formula	space group	case	theory	result
LaRhSiN	No. 129	neutral V_La, supercell size: 32 atoms	DFT (PBEsol)	density of electronic states g(E) within roughly 0.4 eV on either side of the Fermi level 0.343 states/eV per atom
NiO2 (nickel oxide)	No. 186	ultrathin sheet, 4 monolayers	rVV10	ionization potential 8.08 eV
Cd9Hg6TeSe14	No. 8	-	r2SCAN meta-GGA	calculated widest DOS gap near the Fermi level EF 0.305 eV; calculated gap between the highest occupied and lowest unoccupied levels 0.305 eV
CrHg5O6	C2/c	-	DD-RSH-CAM	calculated widest DOS gap near the Fermi level EF 2.209 eV; calculated gap between the highest occupied and lowest unoccupied levels 2.209 eV
BaY2S3 (barium yttrium sulfide)	No. 164	Br_S (next to 3 Ba and 3 Y), Br doping level: 16.7%	AM05	density of electronic states g(E) within roughly 0.4 eV on either side of the Fermi level 0.455 states/eV per atom
Nb6FeSn2 intermetallic	No. 157	Sb_Sn, 1 out of 6	r2SCAN meta-GGA	density of electronic states g(E) within roughly 0.4 eV on either side of the Fermi level 0.694 states/eV per atom
Y3Pd2Zn intermetallic	No. 123	Co_Pd, 1 out of 8	LDA (VWN)	density of electronic states g(E) within roughly 0.4 eV on either side of the Fermi level 0.727 states/eV per atom
CdHg5Te6 (cadmium mercury telluride)	No. 157	-	Stillinger-Weber (force field)	mean atomic volume 33.7 Å^3/atom
ScInS3 (scandium indium sulfide)	No. 11	-	r2SCAN+rVV10	electron effective mass 0.91 m_e
Ti2Ru3Ni2Al3 intermetallic	No. 99	(110) slab, slab thickness = 6.4 Å	r2SCAN meta-GGA	WF 4.72 eV
MgCuSnS4 (magnesium copper tin sulfide)	No. 74	Bi_Mg, 1 out of 4	r2SCAN meta-GGA	lattice parameter a 7.346 Å; unit cell dimension b 7.449 Å; cell length c 10.44 Å; average distance from the impurity site to the 6 nearest atoms 2.677 Å; volume change per atom 2.835 %
berndtite (SnS2)	No. 164	ultrathin sheet, 3 monolayers	r2SCAN+rVV10	cleaving energy 0.28 J/m²